{"compound": "monoclinic Ni₂Na₅O₇", "space_group": "C2/m, #12", "method": "r2SCAN+U", "mean atomic volume [Å^3/atom]": 14.1}
{"compound": "tetragonal Ti₂CeSi₂C", "space_group": "P4/mmm, #123", "method": "r²SCAN", "mean atomic volume [Å^3/atom]": 16.5}